Simulation summary

The Au<sub>Ga</sub> defect in Cr<sub>2</sub>GaC MAX phase in P6<sub>3</sub>/mmc (sublattice concentration 1/8) was studied in DFT (PBEsol), where its density of states within about 0.4 eV of the Fermi energy equals 0.871 states/eV per atom, its total spin moment m<sub>s</sub> of the cell equals 0.041 μB and its largest atomic spin magnetic moment equals 0.215 μB.

Within HISS, Sr<sub>5</sub>Pd<sub>2</sub>Sn in Fmmm is found to have a density of states within about 0.4 eV of the Fermi energy of 0.480 states/eV per atom.

Within DFT (PBEsol), the Ba<sub>i</sub>[0] defect in BaPt<sub>2</sub>Ga<sub>2</sub> in I4/mmm (periodic cell with 25 atoms) is found to have a density of states within about 0.4 eV of the Fermi energy of 0.443 states/eV per atom.

The Ti<sub>i</sub>[0] defect in Ti<sub>4</sub>Zr<sub>2</sub>C<sub>5</sub> in R-3m (periodic cell with 33 atoms) was studied in DFT (r2SCAN), where its density of states within about 0.4 eV of the Fermi energy equals 0.508 states/eV per atom.

Within optPBE-vdW, Hf<sub>4</sub>RhAu in P4/mmm is found to have a density of states within about 0.4 eV of the Fermi energy of 0.611 states/eV per atom.

Within hybrid DFT (HSE06), the Fe<sub>Zr</sub>[0] defect (13-fold site) in Zr<sub>6</sub>FeAl<sub>2</sub> in P-62m (periodic cell with 27 atoms) is found to have a density of states within about 0.4 eV of the Fermi energy of 0.721 states/eV per atom, a spin polarization P close to the Fermi level of -7.46 %, a total spin moment m<sub>s</sub> of the cell of 4.356 μB and a largest atomic spin magnetic moment of 3.403 μB.

fluorite-type AuIn<sub>2</sub> was studied in SG4, where its density of states within about 0.4 eV of the Fermi energy equals 0.337 states/eV per atom.

The P<sub>Sn</sub> defect (site 1 of 5) in Sn<sub>5</sub>Ge<sub>11</sub> in Cm (sublattice concentration 1/15) was studied in HSE12, where its density of states within about 0.4 eV of the Fermi energy equals 0.092 states/eV per atom.